Simulation summary

Formula; Space group; Case; Functional; Remark; Result
TaAl3; I4/mmm; D022 structure, under a constant hydrostatic pressure of 4 GPa, in tension along [100], other stresses relaxed, stress and strain counted from the hydrostatic state; r2SCAN meta-GGA; past the first instability in r2SCAN; "volume change at 13.8% tensile strain 7.3 %; volume change at 14.6% tensile strain 7.7 %; volume change at 15% tensile strain 7.7 %; volume change at 15.6% tensile strain 7.7 %; volume change at 16.2% tensile strain 6.9 %; volume change at 17.5% tensile strain 1.4 %"
ferroelectric orthorhombic HfO₂; -; V_O-Zr_Hf complex, charge -1, spin 1/2, on the O site with 4 Hf at a mean 2.18 Å, about C1 symmetry, nucleus: Hf with 7 O at 2.04 to 2.22 Å, 3.93 Å from the atom with the most spin; r²SCAN on HSE06 geometries; the electron may be partly the host's own; ∫(ρ↑ − ρ↓) dV over the atom's Voronoi cell 0.005 electrons